Relaxed structures from a DFT study of the aqueous cleavage of the Si-N bond of Si(OH)3-NH2 (a cluster model of silicon nitride) by HF; 1 further explicit water

They can include metastable forms and fragments. Learned potentials proposed many of the starting structures.

The reactants' complex (1 F, 8 H, 1 N, 4 O and 1 Si atoms, singlet), relaxed in B3LYP-D4 in a continuum of water:
15
pbc="F F F"
O 1.013 -1.084 -0.299
Si 0.083 0.042 -0.937
O -1.273 0.393 -0.139
O -0.151 -0.086 -2.54
N 1.065 1.602 -0.944
F 0.75 -1.813 1.977
O -1.427 -0.497 2.333
H 0.914 -1.417 0.712
H -1.393 0.078 0.812
H -0.637 -0.84 -2.906
H 0.564 2.386 -1.386
H 1.306 1.911 0.008
H -0.604 -1.071 2.299
H 1.957 1.503 -1.45
H -2.167 -1.11 2.46

The products' complex (1 F, 8 H, 1 N, 4 O and 1 Si atoms, singlet), relaxed in B3LYP-D4 in a continuum of water:
15
pbc="F F F"
O -0.228 0.245 0.685
Si -1.092 1.063 -0.344
O -0.399 2.423 -0.97
O -1.63 0.076 -1.551
N 0.246 -2.309 0.432
F -2.423 1.71 0.331
O 2.368 0.811 1.042
H -0.625 -2.851 0.414
H 0.488 2.338 -1.349
H 0.028 -1.24 0.533
H 0.817 -2.632 1.221
H 0.759 -2.484 -0.438
H 2.428 1.725 1.355
H -2.129 0.476 -2.279
H 1.392 0.647 0.92

An intermediate (1 F, 8 H, 1 N, 4 O and 1 Si atoms, singlet), relaxed in B3LYP-D4 in a continuum of water:
15
pbc="F F F"
O 0.044 0.534 -1.492
Si -0.105 -0.224 -0.012
O -1.531 -0.99 0.41
O 1.263 -0.529 0.903
N 0.337 -1.88 -0.968
F 0.659 3.421 0.516
O -0.51 1.305 0.8
H -0.151 1.482 -1.499
H -2.17 -0.442 0.888
H 1.475 0.156 1.553
H 0.361 -2.69 -0.342
H -0.345 -2.092 -1.702
H 1.254 -1.829 -1.421
H -0.764 1.237 1.733
H 0.184 2.541 0.634

An intermediate (1 F, 8 H, 1 N, 4 O and 1 Si atoms, singlet), relaxed in B3LYP-D4 in a continuum of water:
15
pbc="F F F"
O -0.299 1.229 0.122
Si -0.228 -0.257 0.896
O 1.235 -1.052 1.001
O -1.645 -1.044 1.288
N -0.408 -1.059 -0.873
F -0.074 0.456 2.441
O 0.891 1.83 -2.321
H -0.24 1.993 0.715
H 1.714 -0.898 1.828
H -1.946 -0.895 2.196
H -0.402 -2.082 -0.828
H -1.284 -0.789 -1.332
H 0.351 -0.785 -1.505
H 1.843 1.716 -2.186
H 0.493 1.637 -1.443
